Calculated properties

BiTeF in P63mc
functional: PET-MAD-S 1.6 (machine-learned potential)
bulk modulus: 26 GPa

Nb-V-W compound NbVW in P3m1
functional: DFT (PBEsol)
bulk modulus: 228 GPa

HfNb5C3N3 in P3m1
functional: DFT (PBEsol)
bulk modulus: 310 GPa

Ta5Fe in Cmmm
functional: MACE-MPA-0 (machine-learned potential)
bulk modulus: 219 GPa

Ir-Sn-Pb compound Ir2SnPb3 in Pn-3m
functional: hybrid DFT (HSE06)
bulk modulus: 107 GPa

ZrVAl2 in P4/mmm
functional: MACE-MPA-0 (machine-learned potential)
bulk modulus: 111 GPa

SnPb3S3Se in Cm
functional: DFT (PBEsol)
bulk modulus: 58 GPa

Ta2P3 in P-6m2
functional: HSE12s
bulk modulus: 162 GPa